DFT results

optPBE-vdW gives AuPrSn (space group P6_3mc) (on the lattice of PrAuGe) a N(E) within ~0.2 eV of EF of 1.751 states/eV per atom, a spin polarization ratio near the Fermi energy of 92.31 % and a largest atomic spin magnetic moment of 1.995 μ_B.

LDA predicts that GaHNaP (space group P3m1) has an electron effective mass m* of 0.28 m₀.